DFT results

We ran LAK on r2SCAN geometries on BP (F-43m) with Cd on 1.56% of the B sites (6.7×10²⁰ cm⁻³) (periodic array of neutral dopants, at the undoped r2SCAN lattice, no spin-orbit coupling) (remark: not checked against measurements; its carriers are neither clearly free nor bound; the valence band edge is ill-defined) and found that its calculated average energy of the dopant-induced band in the gap above Ev is 0.24 eV, its calculated minimum energy E_min of the impurity-derived gap states (vs. VBM) is 0.06 eV, its calculated maximum energy of the in-gap impurity band (IB), referenced to Ev is 0.45 eV, its electron filling of the in-gap dopant band is 77 %, its Cd-projected weight of the in-gap impurity band is 14 % and its degree of localisation of the in-gap impurity band on the atoms neighbouring Cd is 30 %. When Tl-substituted AlN (P63mc, Al-site dopant fraction 2.78%, dopant concentration 1.3×10²¹ cm⁻³) (periodic array of neutral dopants, at the undoped r2SCAN lattice, no spin-orbit coupling) is calculated with TASK on r2SCAN geometries (remark: not checked against measurements), the calculated average energy of the dopant-induced band in the gap above Ev is 4.80 eV, the calculated minimum energy E_min of the impurity-derived gap states (vs. VBM) is 4.55 eV, the calculated maximum energy of the in-gap impurity band (IB), referenced to Ev is 4.91 eV, the electron filling of the in-gap dopant band is 0.0 %, the Tl-projected weight of the in-gap impurity band is 41 % and the degree of localisation of the in-gap impurity band on the atoms neighbouring Tl is 46 %. We ran LAK on r2SCAN geometries on MgZnO2:Zr (space group Pmc2₁) with Zr substituting 6.25% of Zn, [Zr_Zn] = 1.3×10²¹ cm⁻³ (ordered alloy, periodic array of neutral dopants, at the undoped r2SCAN lattice, no spin-orbit coupling) (remark: not checked against measurements) and found that its calculated average energy of the dopant-induced band in the gap above Ev is 2.94 eV, its calculated minimum energy E_min of the impurity-derived gap states (vs. VBM) is 2.49 eV, its calculated maximum energy of the in-gap impurity band (IB), referenced to Ev is 3.04 eV, its electron filling of the in-gap dopant band is 100 %, its Zr-projected weight of the in-gap impurity band is 3 % and its degree of localisation of the in-gap impurity band on the atoms neighbouring Zr is 2 %. When β-Ga2O3 (C2/m) with S on 1.11% of the O sites (6.3×10²⁰ cm⁻³) (periodic array of neutral dopants, site beside 3 Ga (1 of them tetrahedral), at the undoped r2SCAN lattice, no spin-orbit coupling) is calculated with LAK on r2SCAN geometries (remark: not checked against measurements), the calculated average energy of the dopant-induced band in the gap above Ev is 0.30 eV, the calculated minimum energy E_min of the impurity-derived gap states (vs. VBM) is 0.18 eV, the calculated maximum energy of the in-gap impurity band (IB), referenced to Ev is 0.43 eV, the electron filling of the in-gap dopant band is 100 %, the S-projected weight of the in-gap impurity band is 29 % and the degree of localisation of the in-gap impurity band on the atoms neighbouring S is 6 %. We ran LAK on r2SCAN geometries on monoclinic β-Ga2O3 (C2/m) with 1.67% of the Ga atoms replaced by Bi (6.3×10²⁰ cm⁻³) (periodic array of neutral dopants, site beside 6 O, at the undoped r2SCAN lattice, no spin-orbit coupling) (remark: not checked against measurements) and found that its calculated average energy of the dopant-induced band in the gap above Ev is 1.27 eV, its calculated minimum energy E_min of the impurity-derived gap states (vs. VBM) is 1.21 eV, its calculated maximum energy of the in-gap impurity band (IB), referenced to Ev is 1.28 eV, its electron filling of the in-gap dopant band is 100 %, its Bi-projected weight of the in-gap impurity band is 28 % and its degree of localisation of the in-gap impurity band on the atoms neighbouring Bi is 60 %.